Calculations on YPdIn2 (Cmcm) with r²SCAN yield a K0 of 90 GPa. With GGA-PBE, we obtain for A15 Mo3Os (Pm-3n) a K0 of 288 GPa. Calculations on Ti2CrAl5 (I4/mmm) with GGA-PBE yield a K0 of 107 GPa. Calculations on tetragonal perovskite bismuth cobaltate with r²SCAN yield a K0 of 87 GPa. With r2SCAN+rVV10, we obtain for selenious anhydride (SeO2) (Ibam) a K0 of 26 GPa. Calculations on Na5InO4 (Pmmn) with GGA-PBE yield a K0 of 49 GPa. With r²SCAN, we obtain for MnCoB (P4/mbm) a K0 of 212 GPa. Calculations on Yb2B3 (Cmcm) (without spin polarization) with r²SCAN yield a K0 of 76 GPa. Calculations on Tl3SbSe3 (P213) with r2SCAN+rVV10 yield a K0 of 25 GPa. Calculations on YMgB8 (Pmc21) with r²SCAN yield a K0 of 160 GPa. Calculations on YAuIn (P-62m) (without spin polarization) with r²SCAN yield a K0 of 93 GPa. Calculations on RbAlGe2O6 (P-31m) with r2SCAN+rVV10 yield a K0 of 79 GPa.